DFT results

Formula	System	Method	Remark	Result
bare alpha-quartz SiO2 (0001) with a siloxane (Si–O–Si) bridged termination	C atom (in C3H8N; bonded to 3 H and C) of the adsorbed product of the step Hf(NEtMe)4 → Hf(NEtMe)3* + NEtMe*, areal coverage of 0.70 per square nanometer	r2SCAN+rVV10	the product may have lower forms	bond length C-H 1.09 Å; bond length C-C 1.52 Å; height above the adsorbate-free surface's top heavy atom 2.7 Å
bare α-Al2O3(1-102)	C atom (bonded to H and 2 C) of intact adsorbed acetylacetone (enol), coverage 0.82 per nm²	r2SCAN+rVV10	at best metastable, as a reacted form is lower	bond length C-H 1.08 Å; shortest bond length C-C 1.36 Å; longest bond length C-C 1.43 Å; height above the adsorbate-free surface's top heavy atom 2.8 Å